Calculated properties

At the PBEsol level, W<sub>5</sub>Ir<sub>4</sub>Ni in P4/mmm (remark: without LO-TO splitting) shows a top zone-centre optical mode of 245 cm⁻¹. At the HSE12 level, the (11-20) surface plane of Al<sub>5</sub>P<sub>2</sub>As<sub>2</sub>Sb in R3m (8.0 Å film) shows a calculated direct band gap of 2.061 eV. At the PBEsol+DMFT level, a (100) film of Pt3Ni (about 8 Å thick, with V for the outermost Ni) shows a maximum long-time d-shell magnetic moment in the paramagnetic phase of 0.572 μ_B, a largest instantaneous d-electron local moment of 2.007 μ_B and a mass enhancement m*/m of 1.313. At the PBEsol level, Cr substituting for Al in NiAs-type AlAs in P63/mmc (1 in 18) shows a substitution energy E<sub>sub</sub> of 0.50 eV. According to HSE06, Cl<sub>S</sub> (site 2 of 4) in SrB<sub>2</sub>S<sub>4</sub> in Cc (1 in 24) has a lattice parameter along the a axis of 6.551 Å, a unit-cell edge length b of 15.14 Å, a c-axis length of 6.150 Å, a doped-site bond distance d<sub>avg</sub>, averaged over the 2 nearest neighbours of 2.396 Å and a change in cell volume per atom of 0.767 %. At the PBEsol level, Ir<sub>Rh</sub> in KSrRhH<sub>6</sub> in F-43m (1 in 8) shows a substitution energy E<sub>sub</sub> of -0.46 eV. At the mBEEF level, SmCo2B2 in I4/mmm shows a net spin moment of 1.15 Bohr magnetons per atom. According to LDA, Pt substituting for Ni (next to 12 Ni) in Ni7Sn in Fm-3m (1 in 28) (remark: doubtful) has a M<sub>tot</sub> per cell of 7.41 μ_B. According to HSE06, TiAs in P2<sub>1</sub>3 has an average DOS within approximately ±0.4 eV of the Fermi level of 0.365 states/eV per atom. According to HSE06, the (110) surface plane of Ni<sub>3</sub>ZnAl<sub>2</sub> in P4/mmm (4.1 Å film) has an average DOS within approximately ±0.2 eV of the Fermi level of 0.431 states/eV per atom. According to BEEF-vdW, AcCuTeO6 in P312 (remark: doubtful: it includes the strain energy of another functional's geometry) has an E<sub>f</sub> of -1.65 eV per atom. At the PBEsol level, the (100) surface plane of Nb<sub>2</sub>Te<sub>3</sub> in C2/m (6.2 Å film) shows an average nearest-neighbor distance of 2.761 Å, a slab thickness between the outermost nuclei of 3.982 Å and a smallest interatomic separation of 2.730 Å. According to r2SCAN+rVV10, ScNi<sub>2</sub>Pt<sub>2</sub>Au in Imm2 has an average volume per atom of 14.8 Å³ per atom. According to vdW-DF-cx, a (110) surface slab of NiFe (about 9 Å thick ({100} on the underlying cubic axes), with Co for the outermost Fe) has an average DOS within approximately ±0.2 eV of the Fermi level of 1.028 states/eV per atom, a degree of spin polarisation around E<sub>F</sub> of -73.45 % and a largest local spin magnetic moment μ<sub>spin</sub> of 2.580 μ_B. According to N12-SX, the (110) surface plane of SnGe<sub>2</sub>Se<sub>2</sub>Te in Cmc2<sub>1</sub> (11.4 Å film) has an ionization potential of 4.55 eV. According to PET-OMat-S (machine-learned potential), the (110) surface plane of Ba<sub>4</sub>SbS<sub>2</sub> in Cmcm (8.9 Å film) has a surface energy of 0.36 J/m^2. At the HSE06 level, H<sub>i</sub><sup>×</sup> in Mg<sub>2</sub>Y<sub>3</sub>CrS<sub>8</sub> in R-3m (28-atom cell, from the pure elements) (remark: doubtful: it includes the strain energy of another functional's geometry) shows an energy of formation of 1.03 eV. According to r2SCAN-L, Pd<sub>Sc</sub><sup>×</sup> in Sc<sub>3</sub>Pd<sub>2</sub>Al<sub>3</sub>Si in P31m (54-atom cell) has an average DOS within approximately ±0.4 eV of the Fermi level of 0.448 states/eV per atom. At the PBEsol level, the (100) surface plane of RuWO<sub>5</sub> in Pmma (5.8 Å film) shows a calculated bandgap energy of 0.00 eV. At the vdW-DF-cx level, a sheet of Ti3Te2 in I4/mmm (2 layers) shows a work function of 4.24 eV. At the HSE06 level, La2YLuO6 in R3 shows a directionally averaged hole effective mass (harmonic mean) of 1.445 m0 and a ΔE<sub>mix</sub> vs. R-3 LaLuO<sub>3</sub> and R-3 LaYO<sub>3</sub> of 0.112 meV/atom. At the r2SCAN level, a bismuth atom occupying a tellurium lattice site (3-fold site) in FeRuTe4 in P2/m (1-in-16 replacement) shows a lattice parameter along the a axis of 5.349 Å, a unit-cell edge length b of 3.930 Å, a c-axis length of 6.359 Å, a doped-site bond distance d<sub>avg</sub>, averaged over the 3 nearest neighbours of 2.679 Å and a change in cell volume per atom of 0.342 %. At the HSE06 level, the (010) surface of Ca3Cu2O5 in Immm (3.8 Å film) shows a calculated direct band gap of 0.639 eV. According to HSE06, Se substituting for S in Hg2STe in I-42d (1 in 8) has a calculated E<sub>LUMO</sub> − E<sub>HOMO</sub> of 0.000 eV.